First-principles data

At the HSEsol level, Ba3V2O8 in R-3m shows a lattice constant a of 5.722 Å and a lattice constant c of 21.072 Å. Experiment gives it a = 5.762, c = 21.29 Å (Sr3(PO4)2 type, single crystal, X-ray diffraction).

At the hybrid DFT (HSE06) level, hexagonal lanthanum bromide in P6₃/m shows a lattice constant a of 8.080 Å and a lattice constant c of 4.492 Å. Measurements on it find a = 7.971, c = 4.522 Å.